We ran DFT (r2SCAN) on the 10 O atoms (those within 4 Å of the defect) at interstitial H (charge -1; as H on metal; nearest metals In at 1.8 Å, In at 2.1 Å, In at 2.8 Å, In at 2.9 Å and In at 3.5 Å) in non-crystalline In-Ga oxide of metal composition In:Ga = 3:1 (remark: not checked against measurements; a learned potential made the glass; usually not the lowest form at this charge; without the cell's charged background, about 0.2 eV higher per unit of positive charge) and found that its average initial-state O 1s core-level binding energy shift relative to the same atoms in the defect-free structure is 0.00 eV.

We ran DD-r2SCAN on a Ni_Y center in C-type O3Y2 (6-fold O-coordinated Y site, mean distance 2.28 Å, total magnetic moment 2 μB for q = -1 and 1 μB for q = -2, metastable configuration for q = -1) (remark: such values missed their lab check) and found that its Franck–Condon energy E_FC in final charge state -1, from the ground-state geometry of initial charge state -2 is 1.74 eV.

When the band of the antisymmetric C-H stretch of CH3 bonded to N (the higher in wavenumber of 2 such; 2 modes per cell) at the reacting site after the step N-Hf(NH2)(NMe2)2* + NH3 → N-Hf(NH2)2(NMe2)* + HNMe2 (earlier: Hf(NMe2)4 binds at N-H and loses NMe2 as HNMe2, then NH3 replaces the grafted group's NMe2 with NH2, releasing HNMe2) on β-Si3N4(0001) with 6.0 NH2/nm² and 6.0 NH/nm² (in-plane cell area of 1.5 nm²) is calculated with r2SCAN+rVV10 (remark: such values missed their lab check in r2SCAN+rVV10; the product may have lower forms), the intensity-weighted centroid of the harmonic frequencies is 3065 1/cm, the anharmonic wavenumber estimated from a Morse potential is 2926 1/cm and the harmonic frequency with H replaced by D is 2264 1/cm.

When F on O's site next to N on O's site in monoclinic ZrO2 [P21/c] (charge -1, spin 1/2, on the O site with 4 Zr at a mean 2.21 Å and the O site with 3 Zr at a mean 2.09 Å, about C1 symmetry, nucleus: Zr with 6 O at 2.10 to 2.30 Å and 1 F at 2.18 Å, with the most spin) is calculated with hybrid DFT (HSE06) (remark: not checked against measurements), the C_Q(⁹¹Zr) is -19.5 MHz and the η_Q is 0.61.